formula & method & remark & E$_b$ of the adatom relative to the free atom (negative = bound) [eV] \\
\hline
isolated Co adatom on Al(111) whose top layer contains In at a fraction of 1/4 & r²SCAN+rVV10 & this method missed its lab check on metal adatoms; the adatom is metastable, as it's lower once it enters or rearranges the surface; functionals disagree on its spin; the added element's arrangement is assumed & -3.641 \\
nitrogen adatom on zinc (0001) & r²SCAN+rVV10 & not checked against measurements & -3.717 \\
single Nb adatom on θ-TaN(0001), with a full layer of NH in the places of the next N & rev-vdW-DF2 & the same calculation in r2SCAN+rVV10 missed its lab check on metal adatoms; the adatom is metastable, as it's lower once it enters or rearranges the surface; it has partly or wholly broken a bond of the surface; an idealized termination & -7.261 \\
one tungsten adatom on a 1×1 commensurate ruthenium overlayer two atomic layers thick on Cu(111) & DFT-PBEsol & the same calculation in r2SCAN+rVV10 missed its lab check on metal adatoms; the adatom is partly embedded, or the surface buckles under it; probably depends on the cell's size; the added element's arrangement is assumed & -9.212 \\